DFT results

r2SCAN+rVV10 predicts that ScGaTe2 [R-3m] has an interband contribution to ε2 at 0.5 eV of 0.04, an interband contribution to ε2 at 0.75 eV of 0.35, an interband contribution to ε2 at 1 eV of 0.64, an interband contribution to ε2 at 1.25 eV of 1.4, an interband contribution to ε2 at 1.5 eV of 3.7 and an interband contribution to ε2 at 2 eV of 13. r2SCAN gives CaHf2ZrN4 [Imma] an interband contribution to ε2 at 3 eV of 1.7 and an interband contribution to ε2 at 5 eV of 4.5. r2SCAN gives La2Cu7Al3 [P2/m, no. 10] an interband contribution to ε2 at 3 eV of 11 and an interband contribution to ε2 at 5 eV of 8.3. r2SCAN gives ordered ZnGa2.5Al2.5 [C2/m, no. 12] an interband contribution to ε2 at 0.5 eV of 243, an interband contribution to ε2 at 0.75 eV of 119, an interband contribution to ε2 at 1 eV of 71, an interband contribution to ε2 at 1.25 eV of 46, an interband contribution to ε2 at 1.5 eV of 37 and an interband contribution to ε2 at 2 eV of 28. r2SCAN gives Mg2Ni3Zn [P6_3/mmc, no. 194] an interband contribution to ε2 at 0.5 eV of 69, an interband contribution to ε2 at 0.75 eV of 43, an interband contribution to ε2 at 1 eV of 40, an interband contribution to ε2 at 1.25 eV of 38, an interband contribution to ε2 at 1.5 eV of 27 and an interband contribution to ε2 at 2 eV of 16. r2SCAN predicts that CaAu6In2 [C2/m, no. 12] has an interband contribution to ε2 at 0.5 eV of 78, an interband contribution to ε2 at 0.75 eV of 73, an interband contribution to ε2 at 1 eV of 52, an interband contribution to ε2 at 1.25 eV of 36, an interband contribution to ε2 at 1.5 eV of 31 and an interband contribution to ε2 at 2 eV of 21. r2SCAN gives TiPtZn2 [P2_1/m, no. 11] an interband contribution to ε2 at 3 eV of 13 and an interband contribution to ε2 at 5 eV of 12. r2SCAN predicts that Cu3Se8 [R-3, no. 148] has an interband contribution to ε2 at 3 eV of 8.9 and an interband contribution to ε2 at 5 eV of 5.5. r2SCAN gives Ni3AsSe [Pmc2_1, no. 26] an interband contribution to ε2 at 3 eV of 11 and an interband contribution to ε2 at 5 eV of 5.5. r2SCAN gives NiRh2Zn [I-4m2, no. 119] an interband contribution to ε2 at 0.5 eV of 115, an interband contribution to ε2 at 0.75 eV of 78, an interband contribution to ε2 at 1 eV of 63, an interband contribution to ε2 at 1.25 eV of 46, an interband contribution to ε2 at 1.5 eV of 49 and an interband contribution to ε2 at 2 eV of 37. r2SCAN predicts that ordered NiGa0.25Al0.75 [P4/mmm, no. 123] has an interband contribution to ε2 at 0.5 eV of 7.5, an interband contribution to ε2 at 0.75 eV of 2.4, an interband contribution to ε2 at 1 eV of 1.8, an interband contribution to ε2 at 1.25 eV of 3.5, an interband contribution to ε2 at 1.5 eV of 4.2 and an interband contribution to ε2 at 2 eV of 6.3. r2SCAN gives Zr2IrSi [Amm2, no. 38] an interband contribution to ε2 at 0.5 eV of 57, an interband contribution to ε2 at 0.75 eV of 36, an interband contribution to ε2 at 1 eV of 32, an interband contribution to ε2 at 1.25 eV of 30, an interband contribution to ε2 at 1.5 eV of 38 and an interband contribution to ε2 at 2 eV of 28. r2SCAN predicts that Sr2CaNi7B2 [R-3m, no. 166] has an interband contribution to ε2 at 3 eV of 10 and an interband contribution to ε2 at 5 eV of 6.4. r2SCAN predicts that BaTiPt [P4/nmm, no. 129] has an interband contribution to ε2 at 3 eV of 8.3 and an interband contribution to ε2 at 5 eV of 7.5. r2SCAN gives HfNiRuZn [Pmmm, no. 47] an interband contribution to ε2 at 3 eV of 14 and an interband contribution to ε2 at 5 eV of 11. r2SCAN gives ThOsSi3 [I4mm, no. 107] an interband contribution to ε2 at 0.5 eV of 19, an interband contribution to ε2 at 0.75 eV of 21, an interband contribution to ε2 at 1 eV of 23, an interband contribution to ε2 at 1.25 eV of 19, an interband contribution to ε2 at 1.5 eV of 20 and an interband contribution to ε2 at 2 eV of 27. r2SCAN predicts that MgAgGa6 [Cmmm] has an interband contribution to ε2 at 0.5 eV of 208, an interband contribution to ε2 at 0.75 eV of 123, an interband contribution to ε2 at 1 eV of 89, an interband contribution to ε2 at 1.25 eV of 61, an interband contribution to ε2 at 1.5 eV of 38 and an interband contribution to ε2 at 2 eV of 17. r2SCAN+rVV10 gives Cs3PbBi2 [Ibam] an interband contribution to ε2 at 3 eV of 7.6 and an interband contribution to ε2 at 5 eV of 3.9. r2SCAN predicts that Co5Ni4 [I4/mmm] has an interband contribution to ε2 at 0.5 eV of 95, an interband contribution to ε2 at 0.75 eV of 53, an interband contribution to ε2 at 1 eV of 34, an interband contribution to ε2 at 1.25 eV of 27, an interband contribution to ε2 at 1.5 eV of 26 and an interband contribution to ε2 at 2 eV of 19. r2SCAN gives RhIrIn2 [Fm-3m] an interband contribution to ε2 at 3 eV of 13 and an interband contribution to ε2 at 5 eV of 6.8. r2SCAN predicts that RaMgGe [P4/nmm] has an interband contribution to ε2 at 3 eV of 18 and an interband contribution to ε2 at 5 eV of 4.9. r2SCAN gives ScRu2Si2 [I4/mmm, no. 139] an interband contribution to ε2 at 0.5 eV of 48, an interband contribution to ε2 at 0.75 eV of 34, an interband contribution to ε2 at 1 eV of 27, an interband contribution to ε2 at 1.25 eV of 12, an interband contribution to ε2 at 1.5 eV of 10 and an interband contribution to ε2 at 2 eV of 15. r2SCAN predicts that La2Ir4AgGe3 [P-4m2, no. 115] has an interband contribution to ε2 at 0.5 eV of 45, an interband contribution to ε2 at 0.75 eV of 29, an interband contribution to ε2 at 1 eV of 23, an interband contribution to ε2 at 1.25 eV of 30, an interband contribution to ε2 at 1.5 eV of 27 and an interband contribution to ε2 at 2 eV of 20. r2SCAN predicts that ScNiSi2 [Cmcm, no. 63] has an interband contribution to ε2 at 3 eV of 15 and an interband contribution to ε2 at 5 eV of 10.